cadmium(II) telluride (CdTe) (F-43m), under uniaxial compression along [110], all other stress components relaxed by DFT-r2SCAN → true compressive stress (at 0.8% compressive strain) 0.32 GPa, true compressive stress (at 2% compressive strain) 0.82 GPa, true compressive stress (at 4% compressive strain) 1.70 GPa, true compressive stress (at 6% compressive strain) 2.64 GPa, true compressive stress (at 8% compressive strain) 3.65 GPa, true compressive stress (at 10% compressive strain) 4.76 GPa